Calculated properties

Within r²SCAN, Ag2PbS3 (P2_1/c, #14) is found to have a cell volume per atom of 25.9 Å^3/atom.
Within HSE06, Ag2HgGeTe4 (I-4) is found to have a cell volume per atom of 32.4 Å^3/atom.
Within r²SCAN+rVV10, TaReSi (P-62m, #189) is found to have a cell volume per atom of 14.6 Å^3/atom.
Within r²SCAN0, Dy2Sn2O7 (Fd-3m, #227) is found to have a cell volume per atom of 12.5 Å^3/atom.
CuRuO4 (Cmmm, #65) was studied in HSE06, where its cell volume per atom equals 10.3 Å^3/atom.
Hg2CdSe3 (Cc, #9) was studied in r²SCAN+rVV10, where its cell volume per atom equals 28.8 Å^3/atom.
Within r²SCAN, HfTaSe4 (C2/m) is found to have a cell volume per atom of 24.6 Å^3/atom.
Ba2P7Br (P2_1/m, #11) was studied in r²SCAN+rVV10, where its cell volume per atom equals 25.6 Å^3/atom.